Computed values

C on Si's site near the interface of SiO2 on the polar faces of 4H-SiC (5.8 Å into the 4H-SiC from interface 1, the Si face, (0001), of 4H-SiC against SiO2, at a site bonded to 4 C) was studied in HISS (remark: one site in one model; shallow levels aren't counted), where its equilibrium defect charge at EF − EV = 0, referenced to the 4H-SiC valence band equals 1 e and its stable defect charge in the n-type limit (EF = E_CBM) of 4H-SiC equals 0.00 e.